Simulation summary

Crystal & System & Method & Remark & Average anion displacement relative to the cations [Å] & Effective anion charge averaged over the switching path [e] \\
\hline
polar orthorhombic (space group No. 29) ZrO2 co-substituted with La (6.25% of cation sites) and Ge (3.12% of cation sites) plus compensating O-site vacancies (1.56% of O sites) & zero pressure, single Zr29La2GeO63 SQS realization, uniform (no nucleation or domain walls) switching through the tetragonal phase & r2SCAN+rVV10 & - & 0.465 & -1.99 \\
polar orthorhombic Hf0.5Zr0.5O2 with Ce substituting for 6.25% of the cations & (111) epitaxial film, biaxial strain of -3%, alloy modelled by one Hf15Zr15Ce2O64 SQS, spatially uniform switching by oxygen transit through the metal planes, via Pbcm & r2SCAN+rVV10 & - & 0.662 & -2.03 \\
wurtzite GaN co-doped with Ca (8.33% of cation sites) and Ti (8.33% of cation sites) & unstressed, one Ga40Ca4Ti4N48 SQS, uniform polarity inversion across the flat-layer hexagonal state & r2SCAN+rVV10 & - & 1.251 & -3.01 \\
Pca2₁ ZrO2 & (111) film at +1% in-plane biaxial strain, single-domain switching, polar and nonpolar (spacer) layers trading places & r2SCAN+rVV10 & - & 0.556 & -1.97 \\
vacancy-compensated Ca-doped wurtzite Al0.67Sc0.33N (Ca on 6.25% of cation sites, vacancies on 2.08% of N sites) & unstressed, one Al29Sc16Ca3N47 SQS, uniform polarity inversion across the flat-layer hexagonal state & r2SCAN+rVV10 & - & 0.919 & -3.07 \\
polar orthorhombic (Pca21) HfO2 with Ba on 3.12% of the cation sites and compensating vacancies on 1.56% of the O sites & (001) film at +2% biaxial strain, one quasi-random Hf31BaO63 cell, uniform polarization reversal with the polar and spacer layers swapping roles & r2SCAN+rVV10 & - & 0.488 & -1.86 \\
polar orthorhombic (Pca21) HfO2 with Ca on 3.12% of the cation sites and compensating vacancies on 1.56% of the O sites & stress-free boundary conditions, one quasirandom Hf31CaO63 simulation cell, whole-cell polarization switching that swaps polar and spacer layers & r2SCAN+rVV10 & - & 0.545 & -1.95 \\
polar orthorhombic (Pca21) Hf0.5Zr0.5O2 with S on 3.12% of the anion sites & zero stress, one Hf16Zr16O62S2 SQS supercell, coherent switching, oxygen moving across the cation planes, Pbcm pathway & r2SCAN+rVV10 & - & 0.615 & -2.05 \\
lutetium-doped wurtzite GaN (16.7% of cation sites) & +3% biaxially strained (0001) film, disorder represented by a single Ga40Lu8N48 SQS, concerted polarization flip through the flat-layered hexagonal structure & r2SCAN+rVV10 & - & 1.103 & -3.11 \\
polar orthorhombic (Pca21) ZrO2 with Lu on 3.12% of the cation sites and Nb on 3.12% of the cation sites & stress-free, one quasi-random Zr30LuNbO64 cell, uniform polarization reversal with the polar and spacer layers swapping roles & r2SCAN+rVV10 & - & 0.574 & -1.97 \\
polar orthorhombic (Pca21) Hf0.5Zr0.5O2 with Mn on 6.25% of the cation sites and compensating vacancies on 3.12% of the O sites & zero pressure, single Hf15Zr15Mn2O62 SQS realization, uniform (no nucleation or domain walls) switching through the tetragonal phase & r2SCAN+rVV10 & - & 0.507 & -1.96 \\
polar Pca2₁ Hf0.5Zr0.5O2 with cation-site fractions of 6.25% La and 6.25% Ta & zero pressure, single Hf14Zr14La2Ta2O64 SQS realization, uniform (no nucleation or domain walls) switching through the tetragonal phase & r2SCAN+rVV10 & - & 0.559 & -1.96 \\
polar orthorhombic ZrO2 with Ce substituting for 6.25% of the cations & (111) epitaxial film, biaxial strain of 0%, alloy modelled by one Zr30Ce2O64 SQS, spatially uniform switching by oxygen transit through the metal planes, via Pbcm & r2SCAN+rVV10 & - & 0.721 & -2.03 \\
polar orthorhombic (Pca21) HfO2 with Al on 6.25% of the cation sites and compensating vacancies on 1.56% of the O sites, with the dopants filling adjacent cation planes in turn, normal to the polar phase's c axis & stress-free, Hf30Al2O63 cell, uniform polarization reversal through the tetragonal structure & r2SCAN+rVV10 & the tetragonal structure is distorted & 0.501 & -1.94 \\
polar Pca2₁ ZrO2 with cation-site fractions of 6.25% Y and 6.25% Ta & (001) thin film, in-plane biaxial strain +2%, one Zr28Y2Ta2O64 quasirandom supercell, homogeneous ferroelectric switching along the polar/spacer layer-exchange path & r2SCAN+rVV10 & - & 0.516 & -1.89 \\
polar orthorhombic (Pca21) ZrO2 with Al on 6.25% of the cation sites and compensating vacancies on 1.56% of the O sites & (001) film at +1% biaxial strain, one quasi-random Zr30Al2O63 cell, uniform polarization reversal with oxygen crossing the cation planes, through Pbcm & r2SCAN+rVV10 & - & 0.796 & -2.03 \\
polar Pca2₁ HfO2 with cation-site fractions of 6.25% Sc and 6.25% Ta & zero stress, one Hf28Sc2Ta2O64 SQS supercell, coherent switching, oxygen moving across the cation planes, Pbcm pathway & r2SCAN+rVV10 & - & 0.687 & -2.04 \\
indium-doped wurtzite AlN (8.33% of cation sites) & unstressed, one Al44In4N48 SQS, uniform polarity inversion across the flat-layer hexagonal state & r2SCAN+rVV10 & - & 1.197 & -2.97 \\
polar orthorhombic (Pca21) ZrO2 with Sm on 6.25% of the cation sites and compensating vacancies on 1.56% of the O sites & zero stress, one Zr30Sm2O63 SQS supercell, coherent switching, oxygen moving across the cation planes, Pbcm pathway & r2SCAN+rVV10 & - & 0.715 & -2.02 \\
wurtzite AlN co-doped with Mg (33.3% of cation sites) and Ta (16.7% of cation sites) & unstressed, one Al24Mg16Ta8N48 SQS, uniform polarity inversion across the flat-layer hexagonal state & r2SCAN+rVV10 & - & 1.048 & -3.07 \\
Pca21-phase ZrO2 with Mo on 12.5% and vacancies on 6.25% of the cation sites, the vacancies compensating the dopant charge & zero pressure, single Zr26Mo4O64 SQS realization, uniform (no nucleation or domain walls) switching through the tetragonal phase & r2SCAN+rVV10 & the tetragonal structure is distorted & 0.443 & -1.98 \\
polar orthorhombic (Pca21) Hf0.5Zr0.5O2 with Ti on 6.25% of the cation sites & (001) film at -2% biaxial strain, one quasi-random Hf15Zr15Ti2O64 cell, uniform polarization reversal with oxygen crossing the cation planes, through Pbcm & r2SCAN+rVV10 & - & 0.671 & -1.97 \\
wurtzite AlN with 4.17% Ca on the cation sublattice and 4.17% O on the anion sublattice & unstressed, one Al46Ca2N46O2 SQS, uniform polarity inversion across the flat-layer hexagonal state & r2SCAN+rVV10 & - & 1.166 & -2.93 \\
polar orthorhombic (space group No. 29) Hf0.5Zr0.5O2 co-substituted with Ga (3.12% of cation sites) and Sc (3.12% of cation sites) plus compensating O-site vacancies (1.56% of O sites) & stress-free boundary conditions, one quasirandom Hf15Zr15GaScO63 simulation cell, whole-cell polarization switching that swaps polar and spacer layers & r2SCAN+rVV10 & - & 0.522 & -1.96 \\
polar orthorhombic ZrO2 with Ti substituting for 6.25% of the cations & (001) thin film, in-plane biaxial strain -1%, one Zr30Ti2O64 quasirandom supercell, homogeneous ferroelectric switching along the polar/spacer layer-exchange path & r2SCAN+rVV10 & - & 0.587 & -2.01 \\
polar orthorhombic (Pca21) ZrO2 with Sc on 6.25% of the cation sites and compensating vacancies on 1.56% of the O sites & (111)-oriented film at 0% epitaxial strain, biaxial, one Zr30Sc2O63 special quasirandom structure, uniform switching through the t-phase & r2SCAN+rVV10 & - & 0.540 & -1.97 \\
polar orthorhombic (space group No. 29) HfO2 co-substituted with Gd (6.25% of cation sites) and Ce (3.12% of cation sites) plus compensating O-site vacancies (1.56% of O sites) & zero stress, one Hf29Gd2CeO63 SQS supercell, coherent switching, oxygen moving across the cation planes, Pbcm pathway & r2SCAN+rVV10 & - & 0.715 & -2.05 \\
polar orthorhombic (Pca21) HfO2 with Cd on 6.25% of the cation sites and compensating vacancies on 3.12% of the O sites & zero pressure, single Hf30Cd2O62 SQS realization, uniform (no nucleation or domain walls) switching through the tetragonal phase & r2SCAN+rVV10 & the tetragonal structure is distorted & 0.509 & -1.94 \\
polar orthorhombic HfO2 with Ce substituting for 12.5% of the cations & stress-free boundary conditions, one quasirandom Hf28Ce4O64 simulation cell, whole-cell polarization switching that swaps polar and spacer layers & r2SCAN+rVV10 & - & 0.540 & -1.93 \\
polar orthorhombic (Pca21) ZrO2 with Ba on 3.12% of the cation sites and compensating vacancies on 1.56% of the O sites & (111) epitaxial film, biaxial strain of 0%, alloy modelled by one Zr31BaO63 SQS, spatially uniform switching by oxygen transit through the metal planes, via Pbcm & r2SCAN+rVV10 & - & 0.677 & -2.03 \\
orthorhombic (oIII, Pca2_1) HfO2 with 1.56% of its oxygen sites left vacant without charge compensation & (111) film at 0% biaxial strain, Hf32O63 cell, uniform polarization reversal with the polar and spacer layers swapping roles & r2SCAN+rVV10 & - & 0.577 & -1.98 \\
Pca2₁ Hf0.5Zr0.5O2 & (001) thin film, in-plane biaxial strain 0%, one Hf16Zr16O64 quasirandom supercell, homogeneous ferroelectric switching along the polar/spacer layer-exchange path & r2SCAN+rVV10 & - & 0.574 & -1.96 \\